Computed values

formula	system	functional	remark	average O 1s XPS binding-energy shift (initial-state approximation, referenced to the same atoms without the defect) [eV]
amorphous oxide of Ga and Zn in the atomic ratio 1:1	13 O atoms (those within 4 Å of the defect) at interstitial H (charge -1; as H on metal; nearest metals Zn at 1.6 Å, Zn at 1.8 Å, Ga at 2.8 Å, Zn at 2.9 Å and Zn at 2.9 Å)	r²SCAN	not checked against measurements; a learned potential made the glass; usually not the lowest form at this charge; without the cell's charged background, about 0.2 eV higher per unit of positive charge	-0.25